r²SCAN+rVV10 run on clean ruthenium (0001) surface, reaction HfCl4 → HfCl3* + Cl* at a full inhibitor layer of butanethiol (bound by BuSH → C4H9S* + ½ H2; 5.7 per nm²), slab cell with a surface area of 1.57 nm² (remark: the inhibitors move aside, over an unknown barrier) finished: transition-state Hf–Cl distance (reacting atoms) = 3.31 Å, transition-state Hf–Ru distance (reacting atoms) = 2.52 Å, transition-state Cl–Ru distance (reacting atoms) = 2.74 Å
r²SCAN+rVV10 run on clean tungsten (110) surface, reaction HfCl4 → HfCl3* + Cl* at a full inhibitor layer of butylphosphonic acid (bound by BuPO3H2 → PC4H10O3* + ½ H2; 5.4 per nm²), less one molecule per cell,, slab cell with a surface area of 1.48 nm² (remark: the inhibitors move aside, over an unknown barrier; the reference layer relaxed to a lower form) finished: transition-state Hf–Cl distance (reacting atoms) = 3.75 Å, transition-state Hf–W distance (reacting atoms) = 3.40 Å, transition-state Cl–W distance (reacting atoms) = 3.40 Å